Relaxed structures from a DFT study of interstitial N at the threading edge (a-type) dislocation in SiC (P63mc)

They can include metastable forms and reference structures, such as a clean host or a free molecule. Learned potentials proposed many of the starting structures, and made any amorphous part.

The defect in the perfect supercell (C240NSi240, charge +2, net moment 1 μB), relaxed in r2SCAN:
481
Lattice="15.3883 -15.992 0 15.3883 15.992 0 0 0 10.0766" pbc="T T T"
Si 13.833 -13.322 0.006
Si 16.911 -13.294 0.016
Si 12.305 -10.658 0.002
Si 15.382 -10.65 0.001
Si 7.696 -8 0.001
Si 10.771 -7.996 0
Si 13.848 -7.992 0
Si 6.162 -5.341 0.001
Si 9.238 -5.334 -0.001
Si 24.615 -5.33 0.001
Si 4.637 -2.695 0.016
Si 20.001 -2.665 0
Si 23.074 -2.666 0.001
Si 26.145 -2.669 0.005
Si 18.465 0 0
Si 21.537 0 0.001
Si 24.608 -0.001 0.004
Si 27.674 -0.004 0.01
Si 30.729 -0.014 0.035
Si 16.929 2.664 0
Si 20.003 2.664 0.001
Si 23.076 2.665 0.002
Si 26.149 2.666 0.004
Si 15.389 5.327 0.001
Si 18.466 5.327 0.001
Si 21.542 5.328 0.001
Si 24.618 5.331 0.002
Si 10.77 7.996 0
Si 13.844 7.989 0.003
Si 16.924 7.988 0.003
Si 20.005 7.99 0.003
Si 15.372 10.645 0.01
Si 18.462 10.646 0.006
Si 12.299 10.655 0.004
Si 13.826 13.314 0.011
Si 16.891 13.294 0.035
C 13.845 -13.327 1.893
C 16.917 -13.315 1.888
C 12.308 -10.662 1.89
C 15.386 -10.66 1.89
C 18.465 -10.659 1.885
C 7.693 -7.997 1.889
C 10.771 -7.997 1.889
C 13.848 -7.996 1.888
C 16.926 -7.996 1.887
C 20.004 -7.995 1.885
C 6.156 -5.333 1.89
C 9.233 -5.332 1.888
C 12.31 -5.332 1.887
C 15.387 -5.332 1.887
C 18.464 -5.331 1.887
C 21.541 -5.33 1.887
C 24.618 -5.33 1.889
C 4.622 -2.68 1.888
C 7.697 -2.667 1.885
C 10.774 -2.666 1.885
C 13.851 -2.666 1.886
C 16.926 -2.666 1.887
C 20.002 -2.666 1.888
C 23.078 -2.666 1.889
C 26.154 -2.667 1.892
C 3.085 0.005 1.872
C 6.173 0.008 1.864
C 9.244 0.002 1.88
C 12.317 0 1.884
C 15.391 0 1.887
C 18.465 0 1.888
C 21.54 0 1.889
C 24.615 -0.001 1.891
C 27.691 -0.002 1.897
C 30.763 -0.003 1.91
C 4.632 2.676 1.864
C 7.704 2.67 1.878
C 10.778 2.667 1.883
C 13.853 2.666 1.886
C 16.928 2.665 1.888
C 20.004 2.665 1.889
C 23.08 2.665 1.89
C 26.156 2.665 1.892
C 6.162 5.338 1.88
C 9.238 5.334 1.884
C 12.313 5.331 1.887
C 15.389 5.33 1.889
C 18.466 5.331 1.889
C 21.543 5.331 1.89
C 24.619 5.33 1.89
C 7.696 7.999 1.885
C 10.772 7.996 1.888
C 13.848 7.994 1.89
C 16.926 7.995 1.891
C 20.004 7.995 1.89
C 12.306 10.659 1.892
C 15.382 10.658 1.897
C 18.464 10.659 1.893
C 13.841 13.323 1.898
C 16.917 13.318 1.91
Si 15.376 -14.21 2.522
Si 13.843 -11.545 2.522
Si 16.924 -11.534 2.523
Si 9.232 -8.886 2.521
Si 12.309 -8.883 2.52
Si 15.386 -8.878 2.519
Si 18.465 -8.875 2.517
Si 21.546 -8.873 2.514
Si 7.698 -6.224 2.52
Si 10.774 -6.221 2.519
Si 13.85 -6.218 2.519
Si 16.926 -6.216 2.518
Si 20.003 -6.214 2.518
Si 23.079 -6.215 2.518
Si 6.168 -3.564 2.523
Si 9.242 -3.558 2.517
Si 12.316 -3.555 2.517
Si 15.39 -3.554 2.518
Si 18.464 -3.553 2.519
Si 21.538 -3.553 2.52
Si 24.612 -3.555 2.522
Si 1.524 -0.896 2.503
Si 4.652 -0.901 2.456
Si 7.718 -0.892 2.503
Si 10.786 -0.891 2.513
Si 13.857 -0.89 2.517
Si 16.929 -0.889 2.519
Si 20.002 -0.889 2.52
Si 23.074 -0.889 2.521
Si 26.146 -0.892 2.524
Si 29.217 -0.897 2.533
Si 3.084 1.814 2.456
Si 6.173 1.787 2.498
Si 9.248 1.78 2.511
Si 12.32 1.777 2.516
Si 15.392 1.776 2.518
Si 18.466 1.776 2.52
Si 21.54 1.776 2.521
Si 24.614 1.776 2.522
Si 27.688 1.777 2.524
Si 10.778 4.444 2.516
Si 13.852 4.441 2.519
Si 16.928 4.44 2.52
Si 20.004 4.44 2.521
Si 23.08 4.441 2.521
Si 26.155 4.443 2.522
Si 4.625 4.464 2.504
Si 7.704 4.451 2.511
Si 9.234 7.112 2.517
Si 12.309 7.106 2.52
Si 15.386 7.103 2.521
Si 18.465 7.103 2.522
Si 21.544 7.104 2.521
Si 10.765 9.771 2.521
Si 13.84 9.766 2.523
Si 16.922 9.765 2.524
Si 20.006 9.766 2.522
Si 12.296 12.432 2.525
Si 15.37 12.426 2.533
Si 18.465 12.426 2.522
C 15.387 -14.215 4.418
C 13.848 -11.551 4.417
C 16.928 -11.551 4.42
C 9.231 -8.884 4.415
C 12.309 -8.885 4.415
C 15.388 -8.886 4.414
C 18.465 -8.884 4.412
C 21.547 -8.874 4.407
C 7.693 -6.218 4.414
C 10.771 -6.22 4.413
C 13.849 -6.221 4.413
C 16.926 -6.22 4.413
C 20.003 -6.218 4.412
C 23.08 -6.215 4.412
C 6.155 -3.551 4.42
C 9.235 -3.554 4.412
C 12.313 -3.556 4.412
C 15.389 -3.556 4.412
C 18.464 -3.555 4.413
C 21.54 -3.554 4.413
C 24.616 -3.554 4.415
C 1.559 -0.876 4.424
C 4.679 -0.903 4.351
C 7.719 -0.89 4.397
C 10.785 -0.891 4.407
C 13.855 -0.891 4.411
C 16.929 -0.89 4.413
C 20.003 -0.889 4.414
C 23.078 -0.89 4.415
C 26.154 -0.891 4.417
C 29.236 -0.892 4.426
C 3.096 1.839 4.351
C 6.169 1.785 4.396
C 9.243 1.778 4.406
C 12.317 1.776 4.41
C 15.391 1.776 4.413
C 18.466 1.776 4.414
C 21.542 1.776 4.415
C 24.618 1.776 4.417
C 27.695 1.775 4.419
C 7.7 4.449 4.406
C 10.776 4.444 4.41
C 13.851 4.442 4.413
C 16.928 4.442 4.414
C 20.004 4.442 4.415
C 23.081 4.442 4.416
C 26.158 4.442 4.416
C 4.627 4.463 4.397
C 9.233 7.111 4.411
C 12.309 7.108 4.414
C 15.387 7.107 4.416
C 18.465 7.108 4.416
C 21.543 7.108 4.415
C 10.768 9.773 4.415
C 13.844 9.772 4.417
C 16.924 9.773 4.418
C 20.003 9.773 4.417
C 12.304 12.437 4.419
C 15.384 12.441 4.426
C 18.465 12.438 4.418
Si 3.146 0.04 4.729
Si 13.835 -13.322 5.039
Si 16.918 -13.325 5.023
Si 12.304 -10.659 5.039
Si 15.382 -10.656 5.036
Si 18.468 -10.652 5.033
Si 10.77 -7.996 5.038
Si 13.847 -7.995 5.037
Si 16.925 -7.992 5.037
Si 20.005 -7.989 5.035
Si 23.086 -7.987 5.034
Si 6.157 -5.337 5.036
Si 9.236 -5.333 5.037
Si 12.312 -5.332 5.037
Si 15.388 -5.33 5.037
Si 18.464 -5.328 5.037
Si 21.541 -5.328 5.037
Si 24.617 -5.329 5.039
Si 4.614 -2.673 5.023
Si 7.704 -2.667 5.033
Si 10.78 -2.667 5.034
Si 13.853 -2.666 5.036
Si 16.927 -2.665 5.037
Si 20.001 -2.665 5.038
Si 23.075 -2.665 5.039
Si 26.149 -2.668 5.042
Si 6.208 0.009 5
Si 9.26 0.002 5.025
Si 12.324 0 5.033
Si 15.394 -0.001 5.036
Si 18.466 -0.001 5.038
Si 21.538 0 5.039
Si 24.611 0 5.04
Si 27.682 -0.001 5.041
Si 30.763 0.008 5.037
Si 4.651 2.705 5
Si 7.718 2.678 5.025
Si 10.786 2.669 5.032
Si 13.857 2.665 5.036
Si 16.929 2.664 5.038
Si 20.003 2.664 5.039
Si 23.077 2.665 5.04
Si 26.15 2.667 5.041
Si 9.243 5.338 5.033
Si 12.316 5.331 5.036
Si 15.39 5.328 5.038
Si 18.466 5.327 5.039
Si 21.541 5.328 5.039
Si 24.616 5.331 5.039
Si 6.17 5.351 5.025
Si 10.772 7.997 5.037
Si 13.847 7.991 5.039
Si 16.925 7.989 5.04
Si 20.004 7.99 5.039
Si 23.081 7.994 5.038
Si 18.463 10.649 5.039
Si 12.302 10.657 5.041
Si 15.38 10.65 5.041
Si 13.835 13.32 5.046
Si 16.927 13.312 5.037
C 3.495 0.241 6.569
C 16.943 -13.373 6.928
C 13.84 -13.33 6.931
C 12.308 -10.661 6.928
C 15.391 -10.668 6.925
C 18.465 -10.668 6.923
C 7.692 -7.993 6.927
C 10.77 -7.995 6.927
C 13.85 -8 6.926
C 16.926 -7.999 6.925
C 20.003 -7.995 6.923
C 23.085 -7.987 6.923
C 6.152 -5.324 6.925
C 9.232 -5.33 6.925
C 12.311 -5.333 6.925
C 15.388 -5.333 6.925
C 18.464 -5.332 6.925
C 21.54 -5.33 6.925
C 24.616 -5.329 6.927
C 7.69 -2.662 6.923
C 10.774 -2.668 6.923
C 13.851 -2.668 6.924
C 16.926 -2.667 6.925
C 20.001 -2.666 6.926
C 23.075 -2.666 6.927
C 26.146 -2.669 6.93
C 4.585 -2.628 6.929
C 6.242 -0.002 6.897
C 9.267 -0.003 6.915
C 12.324 -0.002 6.922
C 15.393 -0.002 6.925
C 18.465 -0.001 6.926
C 21.538 -0.001 6.927
C 24.607 -0.002 6.929
C 27.664 -0.008 6.93
C 30.695 -0.018 6.934
C 4.657 2.739 6.897
C 7.715 2.676 6.916
C 10.783 2.666 6.921
C 13.855 2.664 6.924
C 16.929 2.665 6.926
C 20.004 2.665 6.927
C 23.078 2.665 6.928
C 26.153 2.665 6.93
C 9.24 5.337 6.921
C 12.313 5.329 6.925
C 15.389 5.329 6.927
C 18.466 5.33 6.928
C 21.542 5.331 6.928
C 24.618 5.332 6.928
C 6.169 5.359 6.915
C 10.77 7.997 6.926
C 13.843 7.988 6.928
C 16.924 7.993 6.929
C 20.004 7.995 6.928
C 15.364 10.638 6.929
C 12.3 10.656 6.929
C 18.458 10.657 6.931
C 13.824 13.314 6.935
C 16.87 13.268 6.934
N 2.595 -0.277 7.308
Si 12.294 -12.432 7.562
Si 15.369 -12.429 7.56
Si 18.472 -12.43 7.565
Si 10.766 -9.771 7.559
Si 13.843 -9.771 7.559
Si 16.926 -9.768 7.557
Si 20.008 -9.763 7.555
Si 9.232 -7.109 7.558
Si 12.31 -7.108 7.558
Si 15.387 -7.106 7.557
Si 18.464 -7.104 7.556
Si 21.543 -7.103 7.556
Si 4.615 -4.462 7.56
Si 7.699 -4.445 7.557
Si 10.775 -4.445 7.556
Si 13.851 -4.443 7.556
Si 16.926 -4.441 7.557
Si 20.001 -4.441 7.557
Si 23.076 -4.441 7.558
Si 26.149 -4.445 7.561
Si 6.167 -1.775 7.565
Si 9.245 -1.78 7.554
Si 12.318 -1.778 7.555
Si 15.391 -1.778 7.556
Si 18.464 -1.777 7.557
Si 21.537 -1.777 7.559
Si 24.607 -1.778 7.561
Si 27.672 -1.784 7.566
Si 7.772 0.905 7.551
Si 10.801 0.892 7.554
Si 13.861 0.888 7.556
Si 16.93 0.888 7.557
Si 20.001 0.888 7.559
Si 23.07 0.889 7.56
Si 26.131 0.89 7.563
Si 29.163 0.891 7.568
Si 4.879 1.039 7.566
Si 6.209 3.611 7.551
Si 9.258 3.566 7.552
Si 12.322 3.555 7.555
Si 15.393 3.552 7.558
Si 18.466 3.551 7.559
Si 21.54 3.553 7.559
Si 24.612 3.556 7.56
Si 7.711 6.239 7.554
Si 10.78 6.223 7.556
Si 13.85 6.212 7.558
Si 16.927 6.212 7.56
Si 20.004 6.214 7.56
Si 23.079 6.219 7.559
Si 9.234 8.89 7.557
Si 12.306 8.879 7.56
Si 15.377 8.862 7.563
Si 18.465 8.869 7.562
Si 21.542 8.879 7.56
Si 13.829 11.533 7.566
Si 16.892 11.486 7.568
Si 15.337 14.187 7.579
Si 2.997 -2.025 7.684
Si 1.282 0.943 7.684
C 20.006 -9.773 9.448
C 21.543 -7.107 9.45
C 9.235 -1.776 9.448
C 12.312 -1.777 9.449
C 4.623 0.892 9.411
C 7.709 0.893 9.439
C 10.781 0.89 9.446
C 13.854 0.889 9.45
C 6.167 3.562 9.439
C 9.243 3.558 9.445
C 12.316 3.554 9.449
C 7.7 6.224 9.447
C 10.776 6.22 9.45
C 12.304 -12.438 9.455
C 15.379 -12.435 9.451
C 18.464 -12.441 9.451
C 10.769 -9.773 9.453
C 13.846 -9.773 9.453
C 16.925 -9.774 9.45
C 9.232 -7.108 9.452
C 12.309 -7.108 9.452
C 15.387 -7.109 9.451
C 18.465 -7.108 9.45
C 4.615 -4.451 9.451
C 7.694 -4.443 9.451
C 10.772 -4.443 9.45
C 13.849 -4.443 9.451
C 16.926 -4.443 9.451
C 20.002 -4.442 9.451
C 23.079 -4.442 9.453
C 26.155 -4.443 9.455
C 3.067 -1.821 9.51
C 6.153 -1.778 9.451
C 15.389 -1.777 9.451
C 18.464 -1.777 9.452
C 21.539 -1.777 9.453
C 24.614 -1.777 9.455
C 27.689 -1.779 9.459
C 1.495 0.901 9.51
C 16.928 0.889 9.451
C 20.002 0.889 9.453
C 23.076 0.889 9.454
C 26.148 0.888 9.457
C 29.217 0.886 9.461
C 15.391 3.553 9.452
C 18.466 3.554 9.453
C 21.541 3.554 9.454
C 24.617 3.554 9.454
C 13.85 6.217 9.452
C 16.927 6.217 9.454
C 20.004 6.219 9.454
C 23.081 6.219 9.453
C 9.233 8.886 9.451
C 12.309 8.882 9.454
C 15.384 8.877 9.456
C 18.464 8.88 9.455
C 21.543 8.883 9.453
C 13.842 11.544 9.459
C 16.916 11.535 9.461
C 15.377 14.209 9.47
Si 18.465 -10.648 10.073
Si 16.926 -7.99 10.075
Si 20.004 -7.989 10.074
Si 23.084 -7.989 10.074
Si 12.313 -5.331 10.075
Si 15.388 -5.329 10.075
Si 18.464 -5.328 10.075
Si 21.54 -5.328 10.075
Si 7.707 -2.672 10.073
Si 10.78 -2.668 10.073
Si 13.853 -2.666 10.074
Si 16.927 -2.665 10.075
Si 3.071 -0.004 10.051
Si 6.181 -0.002 10.061
Si 9.253 -0.001 10.071
Si 12.322 -0.001 10.073
Si 15.393 -0.001 10.075
Si 4.628 2.688 10.061
Si 7.712 2.675 10.068
Si 10.784 2.667 10.072
Si 13.856 2.664 10.075
Si 6.164 5.346 10.071
Si 9.241 5.337 10.073
Si 12.314 5.33 10.075

The defect in the perfect supercell (C240NSi240, charge -3), relaxed in r2SCAN:
481
Lattice="15.3883 -15.992 0 15.3883 15.992 0 0 0 10.0766" pbc="T T T"
Si 6.158 -5.341 0
Si 4.623 -2.687 -0.001
Si 7.692 -2.666 0.001
Si 26.161 -2.665 0
Si 9.225 0.002 -0.001
Si 15.386 5.329 -0.001
Si 13.847 7.992 -0.001
Si 16.926 7.992 0
Si 20.006 7.992 -0.001
Si 12.305 10.651 0.001
Si 15.386 10.653 0.002
Si 18.466 10.653 0.002
Si 13.841 13.305 -0.001
Si 3.117 -0.074 0.116
Si 15.346 15.917 0.116
C 13.852 -13.326 1.874
C 16.928 -13.277 1.91
C 12.313 -10.66 1.882
C 15.38 -10.636 1.872
C 18.474 -10.637 1.872
C 7.698 -8.001 1.887
C 10.774 -7.995 1.885
C 13.847 -7.984 1.882
C 16.928 -7.983 1.881
C 20.009 -7.984 1.882
C 6.16 -5.341 1.89
C 9.234 -5.332 1.888
C 12.309 -5.325 1.885
C 15.387 -5.323 1.884
C 18.467 -5.323 1.884
C 21.545 -5.325 1.885
C 24.62 -5.332 1.888
C 4.626 -2.683 1.891
C 7.697 -2.669 1.89
C 10.772 -2.663 1.887
C 13.85 -2.661 1.886
C 16.928 -2.661 1.885
C 20.007 -2.661 1.886
C 23.084 -2.663 1.887
C 26.159 -2.669 1.89
C 6.16 -0.006 1.889
C 9.234 0 1.888
C 12.31 0.001 1.887
C 15.388 0.002 1.887
C 18.466 0.002 1.886
C 21.544 0.002 1.887
C 24.621 0 1.887
C 27.694 -0.005 1.889
C 4.615 2.666 1.874
C 7.691 2.664 1.886
C 10.771 2.665 1.887
C 13.849 2.665 1.887
C 16.929 2.665 1.887
C 20.007 2.665 1.887
C 23.086 2.665 1.886
C 26.165 2.664 1.885
C 6.153 5.332 1.883
C 9.23 5.329 1.886
C 12.308 5.328 1.888
C 15.387 5.328 1.888
C 18.467 5.328 1.888
C 21.546 5.328 1.887
C 24.624 5.329 1.886
C 7.694 7.997 1.885
C 10.77 7.991 1.887
C 13.849 7.991 1.888
C 16.928 7.991 1.889
C 20.008 7.991 1.888
C 12.306 10.651 1.89
C 15.387 10.653 1.891
C 18.468 10.653 1.891
C 13.841 13.309 1.891
C 16.928 13.312 1.887
C 3.117 -0.044 1.976
C 15.348 15.948 1.977
Si 15.396 -14.212 2.5
Si 13.859 -11.549 2.509
Si 16.927 -11.512 2.494
Si 9.237 -8.887 2.518
Si 12.314 -8.884 2.514
Si 15.387 -8.873 2.512
Si 18.469 -8.873 2.512
Si 21.541 -8.884 2.515
Si 7.698 -6.225 2.52
Si 10.773 -6.22 2.518
Si 13.848 -6.213 2.515
Si 16.927 -6.213 2.515
Si 20.006 -6.213 2.515
Si 23.081 -6.22 2.518
Si 6.16 -3.564 2.523
Si 9.234 -3.555 2.52
Si 12.31 -3.55 2.518
Si 21.546 -3.55 2.518
Si 24.621 -3.555 2.52
Si 15.389 -3.549 2.517
Si 18.467 -3.549 2.517
Si 1.539 -0.909 2.539
Si 7.695 -0.889 2.521
Si 10.771 -0.887 2.519
Si 13.848 -0.886 2.518
Si 16.927 -0.886 2.517
Si 20.006 -0.886 2.518
Si 23.084 -0.887 2.518
Si 26.159 -0.889 2.521
Si 3.07 1.78 2.501
Si 6.146 1.775 2.516
Si 9.228 1.777 2.519
Si 12.309 1.777 2.519
Si 15.388 1.778 2.519
Si 18.468 1.778 2.518
Si 21.547 1.778 2.518
Si 24.627 1.777 2.518
Si 27.709 1.775 2.515
Si 4.607 4.443 2.509
Si 7.687 4.44 2.516
Si 10.768 4.44 2.518
Si 13.848 4.44 2.519
Si 16.927 4.441 2.519
Si 20.007 4.441 2.518
Si 23.086 4.44 2.518
Si 26.167 4.44 2.515
Si 9.23 7.104 2.518
Si 12.309 7.104 2.52
Si 15.388 7.104 2.52
Si 18.467 7.105 2.52
Si 21.547 7.104 2.519
Si 10.768 9.767 2.52
Si 13.847 9.767 2.521
Si 16.927 9.768 2.522
Si 20.007 9.767 2.521
Si 12.307 12.428 2.522
Si 15.386 12.432 2.523
Si 18.469 12.432 2.522
Si 4.643 -0.913 2.552
Si 29.211 -0.913 2.551
C 15.383 -14.214 4.384
C 13.854 -11.549 4.406
C 16.927 -11.479 4.359
C 9.236 -8.889 4.411
C 12.312 -8.883 4.409
C 15.384 -8.865 4.405
C 18.469 -8.865 4.405
C 21.541 -8.884 4.409
C 7.697 -6.227 4.415
C 10.773 -6.221 4.412
C 13.847 -6.212 4.41
C 16.927 -6.21 4.409
C 20.006 -6.212 4.41
C 23.08 -6.221 4.412
C 6.16 -3.565 4.417
C 9.234 -3.557 4.414
C 12.309 -3.551 4.412
C 21.543 -3.551 4.411
C 24.619 -3.557 4.413
C 15.387 -3.549 4.41
C 18.466 -3.549 4.41
C 1.538 -0.909 4.415
C 4.646 -0.913 4.424
C 7.698 -0.894 4.417
C 10.772 -0.89 4.414
C 13.849 -0.888 4.413
C 16.927 -0.887 4.412
C 20.005 -0.888 4.412
C 23.082 -0.89 4.414
C 26.155 -0.893 4.417
C 29.207 -0.914 4.424
C 3.081 1.778 4.385
C 6.15 1.772 4.412
C 9.23 1.775 4.413
C 12.308 1.776 4.412
C 15.387 1.776 4.412
C 18.466 1.776 4.412
C 21.545 1.776 4.412
C 24.623 1.775 4.412
C 27.703 1.772 4.411
C 4.61 4.443 4.407
C 7.69 4.439 4.411
C 10.769 4.438 4.413
C 13.848 4.438 4.414
C 16.927 4.438 4.414
C 20.006 4.438 4.413
C 23.085 4.438 4.412
C 26.164 4.439 4.41
C 9.229 7.103 4.412
C 12.308 7.103 4.413
C 15.387 7.103 4.414
C 18.466 7.103 4.414
C 21.545 7.103 4.413
C 10.768 9.765 4.415
C 13.847 9.764 4.416
C 16.927 9.765 4.417
C 20.007 9.764 4.416
C 12.304 12.427 4.416
C 15.386 12.431 4.418
C 18.468 12.431 4.418
Si 16.927 -13.26 4.916
Si 13.861 -13.331 5.032
Si 12.318 -10.662 5.034
Si 15.39 -10.643 5.03
Si 18.463 -10.643 5.03
Si 10.775 -8 5.035
Si 13.848 -7.99 5.034
Si 16.927 -7.988 5.032
Si 20.004 -7.99 5.034
Si 6.158 -5.337 5.042
Si 9.235 -5.332 5.039
Si 12.309 -5.327 5.037
Si 15.388 -5.324 5.035
Si 18.465 -5.325 5.035
Si 21.544 -5.326 5.037
Si 24.619 -5.333 5.039
Si 7.695 -2.671 5.04
Si 10.77 -2.667 5.038
Si 13.848 -2.665 5.036
Si 16.926 -2.665 5.036
Si 20.005 -2.665 5.036
Si 23.083 -2.668 5.038
Si 26.159 -2.67 5.04
Si 3.095 -0.014 4.994
Si 9.231 -0.001 5.041
Si 12.31 0.001 5.039
Si 15.387 0.002 5.038
Si 18.467 0.002 5.038
Si 21.544 0.001 5.038
Si 24.623 0 5.04
Si 30.758 -0.014 4.994
Si 4.604 2.661 5.033
Si 7.686 2.66 5.037
Si 10.767 2.661 5.037
Si 13.847 2.661 5.038
Si 16.927 2.662 5.037
Si 20.006 2.661 5.037
Si 23.087 2.661 5.037
Si 26.167 2.66 5.036
Si 6.147 5.329 5.035
Si 9.228 5.328 5.037
Si 12.307 5.328 5.039
Si 15.388 5.329 5.039
Si 18.466 5.329 5.039
Si 21.547 5.328 5.038
Si 24.626 5.328 5.037
Si 7.69 7.992 5.036
Si 10.768 7.988 5.038
Si 13.848 7.989 5.039
Si 16.927 7.989 5.04
Si 20.006 7.989 5.039
Si 23.086 7.988 5.038
Si 12.308 10.655 5.041
Si 15.386 10.657 5.042
Si 18.468 10.658 5.042
Si 16.927 13.319 5.048
Si 4.622 -2.68 5.051
Si 6.159 -0.002 5.051
Si 27.695 -0.002 5.05
Si 13.843 13.312 5.05
C 16.928 -13.201 6.721
C 13.861 -13.33 6.923
C 12.315 -10.662 6.921
C 15.384 -10.642 6.916
C 18.471 -10.641 6.917
C 7.697 -8.001 6.926
C 10.773 -7.996 6.924
C 13.846 -7.985 6.921
C 16.927 -7.984 6.92
C 20.008 -7.985 6.921
C 6.159 -5.338 6.928
C 9.234 -5.333 6.926
C 12.309 -5.326 6.924
C 15.388 -5.324 6.923
C 18.468 -5.324 6.923
C 21.547 -5.326 6.924
C 24.622 -5.333 6.926
C 4.616 -2.674 6.935
C 7.693 -2.668 6.929
C 10.77 -2.664 6.926
C 13.848 -2.662 6.925
C 16.927 -2.661 6.924
C 20.006 -2.662 6.924
C 23.085 -2.664 6.926
C 26.162 -2.667 6.928
C 3.088 -0.022 6.861
C 6.147 0.001 6.936
C 9.23 -0.001 6.928
C 12.309 0 6.926
C 15.389 0 6.925
C 18.468 0.001 6.925
C 21.547 0 6.925
C 24.627 0 6.927
C 27.709 0.001 6.935
C 4.606 2.662 6.924
C 7.689 2.664 6.925
C 10.769 2.664 6.926
C 13.848 2.664 6.926
C 16.928 2.664 6.926
C 20.007 2.664 6.925
C 23.086 2.664 6.925
C 26.166 2.664 6.924
C 6.153 5.33 6.922
C 9.231 5.327 6.925
C 12.31 5.327 6.926
C 15.389 5.327 6.926
C 18.468 5.326 6.926
C 21.547 5.327 6.926
C 24.625 5.327 6.924
C 7.694 7.996 6.924
C 10.77 7.992 6.926
C 13.849 7.991 6.927
C 16.928 7.99 6.928
C 20.007 7.991 6.927
C 12.31 10.654 6.928
C 15.389 10.653 6.929
C 18.468 10.653 6.929
C 13.851 13.318 6.934
C 16.928 13.316 6.936
C 15.381 15.97 6.861
Si 1.54 0.98 7.199
Si 15.413 -12.434 7.537
Si 18.442 -12.434 7.537
Si 13.852 -9.766 7.547
Si 16.927 -9.767 7.548
Si 20.003 -9.766 7.548
Si 12.324 -12.441 7.554
Si 10.777 -9.778 7.551
Si 9.234 -7.108 7.557
Si 12.31 -7.101 7.554
Si 15.387 -7.1 7.553
Si 18.467 -7.1 7.552
Si 21.544 -7.101 7.555
Si 4.618 -4.45 7.558
Si 7.693 -4.447 7.556
Si 10.77 -4.442 7.553
Si 13.848 -4.44 7.552
Si 16.927 -4.44 7.551
Si 20.006 -4.44 7.552
Si 23.085 -4.441 7.553
Si 26.161 -4.446 7.556
Si 3.073 -1.768 7.558
Si 6.149 -1.776 7.561
Si 9.23 -1.775 7.558
Si 12.308 -1.773 7.557
Si 15.388 -1.773 7.556
Si 18.466 -1.773 7.556
Si 21.547 -1.773 7.557
Si 24.625 -1.774 7.558
Si 27.706 -1.775 7.561
Si 4.58 0.882 7.56
Si 7.684 0.887 7.556
Si 10.767 0.886 7.555
Si 13.848 0.887 7.553
Si 16.927 0.886 7.553
Si 20.007 0.887 7.552
Si 23.088 0.886 7.554
Si 26.172 0.887 7.555
Si 29.275 0.883 7.56
Si 6.143 3.551 7.555
Si 9.226 3.553 7.557
Si 12.308 3.553 7.557
Si 15.387 3.554 7.558
Si 18.468 3.554 7.557
Si 21.547 3.554 7.557
Si 24.629 3.553 7.556
Si 7.689 6.214 7.552
Si 10.768 6.214 7.553
Si 13.848 6.213 7.555
Si 16.928 6.213 7.553
Si 20.007 6.213 7.554
Si 23.087 6.213 7.552
Si 9.233 8.884 7.557
Si 12.308 8.881 7.559
Si 15.389 8.881 7.559
Si 18.466 8.881 7.56
Si 21.547 8.881 7.558
Si 13.85 11.542 7.558
Si 16.928 11.542 7.561
Si 15.394 14.224 7.558
N 1.537 1.507 8.728
C 12.314 -12.44 9.446
C 15.379 -12.397 9.446
C 18.474 -12.397 9.447
C 10.771 -9.771 9.448
C 13.84 -9.752 9.441
C 16.926 -9.754 9.444
C 20.011 -9.752 9.442
C 12.305 -7.097 9.448
C 15.386 -7.096 9.447
C 18.467 -7.096 9.447
C 21.547 -7.097 9.449
C 10.768 -4.437 9.45
C 13.846 -4.434 9.449
C 16.925 -4.434 9.448
C 20.005 -4.434 9.449
C 23.083 -4.437 9.45
C 13.846 0.891 9.45
C 16.925 0.892 9.45
C 20.005 0.891 9.449
C 6.15 3.552 9.447
C 24.624 3.553 9.45
C 7.692 6.221 9.448
C 10.767 6.217 9.45
C 23.084 6.217 9.449
C 9.232 -7.107 9.451
C 4.622 -4.463 9.454
C 7.693 -4.444 9.453
C 26.158 -4.444 9.452
C 3.095 -1.812 9.455
C 6.155 -1.782 9.455
C 9.23 -1.775 9.453
C 12.308 -1.773 9.451
C 15.386 -1.772 9.45
C 18.465 -1.772 9.45
C 21.544 -1.773 9.451
C 24.622 -1.775 9.452
C 27.697 -1.782 9.455
C 4.589 0.876 9.46
C 7.686 0.889 9.453
C 10.767 0.891 9.451
C 23.084 0.89 9.45
C 26.165 0.889 9.452
C 29.263 0.876 9.46
C 9.228 3.553 9.451
C 12.307 3.553 9.451
C 15.386 3.553 9.452
C 18.465 3.553 9.451
C 21.545 3.553 9.451
C 13.846 6.216 9.451
C 16.925 6.216 9.451
C 20.005 6.216 9.451
C 9.231 8.885 9.451
C 12.306 8.876 9.453
C 15.386 8.876 9.454
C 18.466 8.876 9.454
C 21.546 8.876 9.452
C 13.84 11.529 9.454
C 16.926 11.536 9.455
C 15.369 14.18 9.455
C 1.537 0.735 9.929
Si 16.926 -13.346 10.041
Si 13.875 -13.321 10.062
Si 12.316 -10.661 10.068
Si 15.381 -10.645 10.065
Si 18.471 -10.645 10.065
Si 7.697 -8 10.075
Si 10.773 -7.995 10.072
Si 13.845 -7.986 10.069
Si 16.927 -7.987 10.068
Si 20.007 -7.986 10.069
Si 23.08 -7.995 10.073
Si 9.232 -5.33 10.075
Si 12.307 -5.324 10.073
Si 15.386 -5.324 10.072
Si 18.466 -5.324 10.072
Si 21.544 -5.324 10.073
Si 24.62 -5.33 10.075
Si 10.768 -2.661 10.075
Si 13.847 -2.66 10.074
Si 16.926 -2.66 10.073
Si 20.006 -2.66 10.074
Si 23.084 -2.661 10.075
Si 6.141 0 10.075
Si 12.306 0.003 10.075
Si 15.386 0.003 10.074
Si 18.465 0.003 10.074
Si 21.546 0.003 10.074
Si 24.626 0.002 10.075
Si 27.711 0 10.075
Si 4.59 2.671 10.062
Si 7.684 2.667 10.073
Si 10.766 2.667 10.075
Si 13.846 2.667 10.075
Si 16.927 2.667 10.075
Si 20.006 2.667 10.074
Si 23.087 2.666 10.074
Si 26.169 2.667 10.073
Si 6.148 5.331 10.069
Si 9.227 5.329 10.074
Si 12.307 5.329 10.075
Si 18.465 5.329 10.075
Si 21.545 5.329 10.075
Si 24.625 5.329 10.073
Si 10.768 7.992 10.075
Si 16.927 13.317 10.072
